Simulation summary

the rhombohedral Pd4Rh(10-11) surface (R-3m) (d_slab = 4.7 Å) was studied in r2SCAN (remark: doubtful: the average over energy may be far from the value at the Fermi level itself, and can even change the other way), where its density of states within about 0.2 eV of the Fermi energy equals 1.849 states/eV per atom.
Within PBEsol, the trigonal Ir2Mg6Rh(0001) surface (P-3m1) (d_slab = 8.4 Å) is found to have a density of states within about 0.2 eV of the Fermi energy of 0.415 states/eV per atom.
Within HSE06, the trigonal RhY2Zn6(11-20) surface (P-3m1) (d_slab = 11.1 Å) is found to have a density of states within about 0.2 eV of the Fermi energy of 0.476 states/eV per atom.
monoclinic NNi2Sn2Sr2 (C2/m) was studied in r2SCAN, where its density of states within about 0.2 eV of the Fermi energy equals 0.479 states/eV per atom.
Within mTASK, Ir2Co5 (C2/m) is found to have a density of states within about 0.2 eV of the Fermi energy of 0.629 states/eV per atom, a degree of spin polarisation around E_F of -59.76 % and a largest local spin magnetic moment μ_spin of 2.178 μB.
Within LDA, the tetragonal Cu3RuY4(110) surface (P4/mmm) (d_slab = 12.0 Å) is found to have a density of states within about 0.2 eV of the Fermi energy of 0.880 states/eV per atom.
Within rVV10+SOC, a sheet of ZrVSe4 (P2/m) (1 layer) is found to have a density of states within about 0.2 eV of the Fermi energy of 0.510 states/eV per atom, a largest local spin magnetic moment μ_spin of 1.239 μB and a max. abs. orbital moment on a single atom of 0.032 μB.
Within BEEF-vdW, the tetragonal AlLa3Zn2(110) surface (P4/mmm) (d_slab = 7.8 Å) (remark: doubtful) is found to have a density of states within about 0.2 eV of the Fermi energy of 0.964 states/eV per atom.